DFT results

LC-ωPBE predicts that In3GaAs4 [P-4m2, tetragonal] has a mean atomic volume of 25.5 Å^3/atom. DFT-HSE06 predicts that Cd5OSe4 [I-4m2] has an a of 4.238 Å, a cell parameter along the c axis of 28.66 Å, a D_calc of 5.769 g cm⁻³ and an average nearest-neighbor distance of 2.534 Å. DFT-r2SCAN predicts that CsLiMgO2 [C2/m, monoclinic] (remark: without LO-TO splitting) has a top zone-centre optical mode of 581 1/cm. DFT-PBEsol predicts that PtCo4Pd [P2/m, monoclinic] has a bulk modulus K of 237 GPa.